Simulation summary

crystal  system  functional  average oxygen–host bond length in the first atomic layer of the surface [Å]  average bond length between O in the second atomic layer and its host neighbors [Å]  average bond length between O in the third atomic layer and its host neighbors [Å]  average oxygen–host bond distance in the fourth atomic layer [Å]  mean distance from oxygen in the sixth atomic layer to its bonded host neighbours [Å]
clean InP(110) surface  neutral O atom on P's site, 1.47 nm² slab cell  r²SCAN+rVV10  2.16  2.28  2.29  2.29  2.29